Calculated properties

La2Rh4AgSb3 [P-4m2]
functional: HSE06 hybrid DFT
electronic density of states near the Fermi level (within about 0.4 eV): 0.412 states/eV per atom

InSn3Te4 [P4/mmm], neutral Te vacancy (next to 6 Sn), 32-atom cell
functional: DFT (PBEsol)
electronic density of states near the Fermi level (within about 0.4 eV): 0.306 states/eV per atom

Ti6Ga2P [P-62m]
functional: r2SCAN meta-GGA
electronic density of states near the Fermi level (within about 0.4 eV): 0.859 states/eV per atom

Ti3Ni2Si3 [Cmcm], neutral Ti vacancy (15-fold site), 48-atom cell
functional: r2SCAN+rVV10
electronic density of states near the Fermi level (within about 0.4 eV): 0.613 states/eV per atom